Simulation summary

crystal; space group; system; functional; calculated E_gap [eV]
LiCuAl2S4; I-4; -; DD-r2SCANH with spin-orbit coupling; 4.18
NaInTe2; I4/mcm; -; HSE06; 1.39
Cu3AsSe3S; Cm; -; HSE06; 0.00
Ag2BeSnTe4; I-42m; start: HSE06; GW (G0W0@HSE06); 0.62
BiAl(BO3)2; R-3; -; HSE06; 5.60
BaTi6O13; P-1; -; r2SCAN; 3.14
Sc2O; P-3m1; no spin; r2SCAN; 0.00
Ti8TaV15O56; R3; -; HSE06; 3.46
Sc2Ti2O7; Fd-3m; -; evGW0; 4.51
Y3AlN2; P6_3/mmc; -; HSE06; 0.00
SrAl2Se4; Cccm; -; r2SCAN; 3.69
Pb16Zn4Ti4Nb7AsO48; Cm; -; HSE06; 3.08
ZnInSbTe; R3m; -; DD-r2SCANH with spin-orbit coupling; 0.86
In4SnSe8; R3m; -; HSE06; 0.46
SnGe7Te8; R3m; -; HSE06 with spin-orbit coupling; 0.51
Ca4Zr3TiO12; P-1; -; HSE06; 4.62